Cd$_{\mathrm{Ga}}$–Mn$_{\mathrm{Ga}}$ in wurtzite GaN (charge 0, spin 3/2, about Cs symmetry, nucleus: Ga with 4 N at 1.94 to 1.97 Å, 3.17 Å from the atom with the most spin, mean of 2 alike) was studied in HSE06, where its nuclear quadrupole coupling constant (NQCC) of gallium-69 equals 7.58 MHz, its nuclear quadrupole coupling asymmetry η equals 0.47, its net spin within the atom's Voronoi cell equals 0.006 electrons, its atomic s spin population ρ$_{s}$ (PAW sphere) equals 0.002 electrons and its p-projected spin magnetization within the atom's PAW sphere equals 0.003 electrons.